First-principles data

When Sn replacing Ga, with added H, close to the interface of the a-SiO2/a-InGaZnO4 heterostructure, model no. 2 (3.9 Å into the amorphous InGaZnO4 from interface 1) is calculated with r2SCAN (remark: one site in one model; not checked against measurements), the binding energy (positive if bound) relative to interstitial H 5.0 Å into the amorphous InGaZnO4 (Fermi level at the VBM of amorphous InGaZnO4) is 0.07 eV, the binding energy (positive if bound) relative to interstitial H 5.0 Å into the amorphous InGaZnO4 (Fermi level at mid-gap of amorphous InGaZnO4) is 0.07 eV and the binding energy (positive if bound) relative to interstitial H 5.0 Å into the amorphous InGaZnO4 (Fermi level at the CBM of amorphous InGaZnO4) is 0.07 eV.